Computed values

magnesium silver copper arsenide Mg₂AgCuAs₂ in P4̄m2, #115, germanium-for-arsenic substitution, sublattice concentration 1/8 | GGA-PBE | substitution energy: 0.57 eV
vanadium molybdenum nitride VMoN₂ in P6̄m2, #187 | GGA-PBEsol (remark: doubtful: the average over energy may be far from the value at the Fermi level itself, and can even change the other way) | density of states within about 0.4 eV of the Fermi level: 0.477 states/eV per atom
molybdenum cobalt nickel boride Mo₆CoNiB₆ in C2/m, #12 | AM05 (remark: doubtful: it includes the strain energy of another functional's geometry) | energy of formation: -0.59 eV per atom
TiGeO4 in P21/c, (001) surface, 7.4 Å film | optB88-vdW | calculated smallest direct gap: 1.877 eV